DFT results

MgCdS₂ (P3m1, #156); DFT-PBE; calculated band-gap energy: 1.92 eV
WVS₂Te₂ (P3m1, #156); DFT-HSE06; calculated band-gap energy: 0.00 eV
Ge₅Si₃ (P3m1, #156), ε_[112̄0] = +1%, uniaxial; DFT-HSE06; calculated band-gap energy: 0.77 eV
In2Ga3AlN6 (Pm), +1.5% biaxial strain in the (001) plane, other dimensions held; DFT-PBE; calculated band-gap energy: 0.54 eV
YInAl₂N₄ (P2/m, #10); DFT-r2SCAN; calculated band-gap energy: 2.01 eV
Ag₂AlInTe₄ (I4̄, #82), under biaxial strain of +1.6% in the (001) plane; HSE06@PBE; calculated band-gap energy: 1.34 eV
TiMoS₃Se (P3m1, #156), under biaxial strain of +0.75% in the (0001) plane; rev-vdW-DF2; calculated band-gap energy: 0.00 eV
Ga₃B₂NP₄ (R3m, #160), [0001]–[112̄0] shear strain: +2.25%; DFT-r2SCAN; calculated band-gap energy: 0.00 eV
HfGe₂TiO₈ (C2/m, #12); DFT-r2SCAN; calculated band-gap energy: 1.97 eV
h-magnesium oxide; GW (G0W0@PBEsol); calculated band-gap energy: 5.68 eV [measured: MgO (rocksalt, Fm-3m): band gap = 7.77 eV (300 K)]
Ga₃AlN₄ (P3m1, #156); DFT-HSE06; calculated band-gap energy: 3.44 eV [measured: Al0.25Ga0.75N (alloy, amorphous): optical gap = 4.1 eV (film, from transmission cutoff near 300 nm, UV-visible transmission)]
YSc₂N₃ (Immm, #71), ε_[100] = +1%, uniaxial; DFT-r2SCAN; calculated band-gap energy: 0.41 eV
GeSb₂Se₄, nanosheet, in-plane uniaxial ε = -2%, ⊥ shortest lattice translation; DFT-r2SCAN; calculated band-gap energy: 0.32 eV
TiCoNi₂Al₄ (Pm, #6); rSCAN; calculated band-gap energy: 0.00 eV
TaMo₃Se₈ (Imm2, #44), +1% biaxial strain in (010), no Poisson relaxation; PBE+D3(BJ); calculated band-gap energy: 0.00 eV
AlB₅As₆ (Amm2, #38); PW91; calculated band-gap energy: 0.00 eV